DFT results

Compound & Space group & Method & Result \\
\hline
ordered Mg$_{0.25}$Zn$_{0.75}$Se$_{0.25}$Te$_{0.75}$ & No. 156 & PET-MAD-S 1.6 (machine-learned potential) & shear modulus (Hill average) 20.61 GPa; Young's modulus (Hill average) 53.63 GPa; elastic constant C11 74.38 GPa; elastic constant C12 30.97 GPa; elastic constant C13 25.86 GPa; elastic constant C33 91.18 GPa \\
AgCo$_{6}$Ni & No. 123 & EAM (force field) & shear modulus (Hill average) 55.07 GPa; Young's modulus (Hill average) 148.3 GPa; elastic constant C11 201.5 GPa; elastic constant C12 137.4 GPa; elastic constant C13 145.0 GPa; elastic constant C33 195.3 GPa \\
Sn$_{2}$CdPbS$_{4}$ & No. 10 & GGA-PBEsol & shear modulus (Hill average) 27.48 GPa; Young's modulus (Hill average) 72.19 GPa; Poisson's ratio (Hill average) 0.313; longitudinal speed of sound in a polycrystal 4.064 km/s; transverse speed of sound in a polycrystal 2.119 km/s; elastic Debye temperature 247.4 K \\
IrRe$_{3}$ & No. 221 & SevenNet-0 (machine-learned potential) & shear modulus (Hill average) 42.12 GPa; Young's modulus (Hill average) 121.6 GPa; elastic constant C11 421.4 GPa; elastic constant C12 332.5 GPa; elastic constant C44 40.61 GPa; Poisson's ratio (Hill average) 0.444 \\